interstitial P in the subsurface of Si-terminated NbSi2(10-12), 1.0 P/nm², most stable site at a depth of 2.15–4.3 Å by rev-vdW-DF2 (remark: metastable, as a structure with a displaced host atom lies over 1 eV lower) → ν_min(P) (lowest of 3 modes, fixed host) 336 1/cm, frequency ν of the second stiffest of the three localized P modes with the host held fixed 373 1/cm, vibrational wavenumber of P in the frozen host (highest of its three modes) 389 1/cm